DFT results

amorphous InGaZnO4, O atom (bonded to 2 In, 1 Ga and 1 Zn; 2.77 Å from the defect) at an O vacancy holding one H (charge +1; as H on metal; the missing O was bonded to 1 In, 1 Ga and 1 Zn; nearest metals In at 1.9 Å, Ga at 2.3 Å, Zn at 2.4 Å, In at 2.8 Å and In at 3.4 Å) | LAK on r²SCAN geometries (remark: such values missed their lab check; a learned potential made the glass) | nuclear quadrupole coupling constant C_Q of ¹⁷O: -2.71 MHz